First-principles data

gas-phase ligand exchange between WO2Cl2 and Al(CH3)3 to form WO2(CH3)Cl and Al(CH3)2Cl / ωB97X-D3(BJ) / length of the new tungsten–carbon bond in the first reaction product: 2.10 Å / W-C Mayer BO (bond formed, product 1): 1.06 / partial atomic charge (Hirshfeld) on W in product 1: 0.79 e / new Al–Cl bond length in the second product: 2.11 Å / second-product Mayer bond order for the newly created Al–Cl bond: 1.14 / charge on the aluminum centre in the second product by Hirshfeld partitioning: 0.58 e
gaseous WPhCl5, name: pentachloro(phenyl)tungsten / ωB97X-D3(BJ) / centre-to-ligand W–C distance: 2.144 Å / shortest central atom–ligand distance d(W–Cl): 2.267 Å / longest center-to-ligand W–Cl distance: 2.304 Å / min ∠C-W-Cl: 83 deg / largest C–W–Cl bond angle: 165 deg / smallest chlorine–tungsten–chlorine angle: 86 deg
gas-phase ligand exchange between WCl5 and Zn(C2H5)2 to form W(C2H5)Cl4 and Zn(C2H5)Cl / ωB97X-D3(BJ) / length of the new tungsten–carbon bond in the first reaction product: 2.08 Å / W-C Mayer BO (bond formed, product 1): 1.05 / partial atomic charge (Hirshfeld) on W in product 1: 0.52 e / new Zn–Cl bond length in the second product: 2.11 Å / second-product Mayer bond order for the newly created Zn–Cl bond: 1.02 / charge on the zinc centre in the second product by Hirshfeld partitioning: 0.50 e
gaseous W(CO)3⁻, doublet, anion of: tricarbonyltungsten / ωB97X-D3(BJ) / centre-to-ligand W–C distance: 1.915 Å / C-W-C bond angle: 84 deg